Computed values

Formula, System, Method, Remark, Widest pinhole diameter upon removal of the most weakly adsorbed molecule [Å], van der Waals surface coverage, Largest opening diameter [Å], Mean vertical distance from the surface to the molecules' topmost atoms [Å]
amorphous HfO2 surface with an OH density of 6.7 nm⁻², "full inhibitor layer of (3-aminopropyl)triethoxysilane (bound by APTES + H* → SiC7H18NO2* + C2H6O), A = 1.19 nm², θ = 1.7 molecules nm⁻²", r²SCAN+rVV10, one patch of a glass that a learned potential made, 6.2, 0.89, 1.5, 5.2